With r2SCAN+rVV10, we obtain for Al2MgSiN4 (space group #4) a phononic thermal conductivity κph parallel to the crystallographic a axis at room temperature from the BTE at the r2SCAN level of 91.98 W/(m K), a lattice thermal conductivity along the b axis at room temperature (BTE, r2SCAN) of 104.46 W/(m K), a κph ∥ c (300 K, BTE, r2SCAN) of 92.45 W/(m K), a mean free path above which phonons carry half of the heat at room temperature (Boltzmann transport, r²SCAN) of 333.1 nm, an average lattice thermal conductivity κL at room temperature without isotope scattering (Boltzmann transport equation, r2SCAN) of 99.77 W/(m K) and a four-phonon scattering fraction for heat-carrying modes at room temperature from the Boltzmann transport equation with r2SCAN of 1.7 %.
Calculations on RbTlCdSe3 (space group C2/c) with r2SCAN+rVV10 yield a theoretical E_gap of 1.1 eV.
Calculations on the body-centered cubic Mo (310) surface with r²SCAN yield an electron work function of 3.8 eV. Measurements on it find a work function of 4.13 eV ((310) face, relative to emitter average, field emission).
Calculations on AgSbTe3 (space group R-3m) with r2SCAN+rVV10 yield a compression modulus of 44 GPa.
Calculations on ScZr3MoTc7 (space group P3m1) (spin-orbit: if heavy) with linear response in r2SCAN yield an electron-phonon mass enhancement parameter λ of 1.49.
With r²SCAN, we obtain for a (110)-oriented surface of scandium nickel arsenide ScNiAs (space group #216) (without spin polarization) a surface formation energy of 1.7 J/m^2.
With r²SCAN, we obtain for SrAs2O6 (space group #162) a density of 4.93 g/cm³, a ΔE vs. competing phases of -93 meV/atom and an atomisation energy per atom of 4.66 eV/atom.
With r2SCAN+rVV10, we obtain for the zinc cobalt telluride Zn7CoTe8 (space group #115) an average volume per atom of 28 Å³ per atom.
Calculations on the indium aluminum antimonide In2Al3Sb5 (space group #119) with r2SCAN+rVV10 yield a total magnetic moment per atom of 0.0 Bohr magnetons per atom.
With Boltzmann equation in the hybrid HSE06, we obtain for zinc-blende ZnS (space group F-43m) (temperature: 300) a direction-averaged lattice thermal conductivity κ_lat at room temperature from the HSE06 phonon BTE of 35.46 W/(m K), a phonon thermal conductivity κph at room temperature in the direction of poorest heat conduction, calculated with HSE06 of 35.5 W/(m K), a ratio of largest to smallest principal lattice thermal conductivity at room temperature from the phonon Boltzmann equation at the HSE06 level of 1.00, a phonon ⟨Γ/ω⟩ at room temperature (HSE06, BTE) of 1.90 % and a coherence (tunnelling) conductivity normalised to total κL at room temperature (HSE06 + BTE) of 1.00 %. In experiments on it, the thermal conductivity is 27 W/(m K) (cubic, single crystal, undoped).
Calculations on the Nb3KC2S2 (0001) surface (space group #194) with r²SCAN yield a surface formation energy of 0.4 J/m^2.
Calculations on the (110) surface of Cu2HgSiTeS3 (space group Cm) with r²SCAN yield a surface formation energy of 0.3 J/m^2.
Calculations on vaterite-type ErBO3 (space group #15) with r²SCAN yield a compression modulus of 188 GPa.
Calculations on Sr3BaCs4Sb3AsO12 (space group #143) with r²SCAN yield a density of 4.85 g/cm³.
Calculations on the lithium copper manganese telluride LiCu2Mn5Te8 (space group #115) with r²SCAN yield a total magnetic moment per atom of 1.4 Bohr magnetons per atom.
Calculations on the VTiSrTl5S8 (110) surface (space group #3) with r2SCAN+rVV10 yield a surface formation energy of 0.3 J/m^2.
Calculations on the magnesium cadmium boride Mg2CdB2 (space group #166) (spin-orbit: if heavy) with r²SCAN yield a logarithmic moment ω_log of the Eliashberg spectral function at the r2SCAN level, after any spin-orbit correction of 20.0 meV and a λ⟨ω²⟩ (r2SCAN, with any SOC correction) of 615 meV².
Calculations on Nb4Ta4Ba7CsO24 (space group #99) with r²SCAN yield a transparency bandwidth above the lowest plasmon energy of 2.69 eV, a width of the hyperbolic energy window of 0.00 eV, a C* (CIE L*C*h) of 70, a L* of 44, a CIELAB a* of 64 and a b* value of 30.
With r2SCAN+rVV10, we obtain for the Sn2Ge2SeS3 (001) surface (space group #6) a surface formation energy of 0.3 J/m^2.
With r2SCAN+rVV10, we obtain for BeKP3O9 (space group #19) a rigidity modulus of 30 GPa and a Young's modulus of 71 GPa.
Calculations on the Dy-Mg-Sn compound DyMgSn (space group #139) with linear response in r2SCAN yield an electron-phonon mass enhancement parameter λ of 0.21.
Calculations on the strontium nickel titanium oxide Sr18NiTi8O36 (space group #69) with r²SCAN (remark: without LO-TO splitting) yield a maximum zone-center phonon frequency (no LO-TO splitting) of 826 cm⁻¹.
With r²SCAN, we obtain for a (021)-oriented surface of hafnium zirconium nitride HfZrN (space group #65) an electron work function of 3.9 eV.
Calculations on the (211) surface of PtGa4 (space group Im-3m) with r²SCAN (remark: perhaps lowered by a distortion) yield a surface formation energy of 0.1 J/m^2.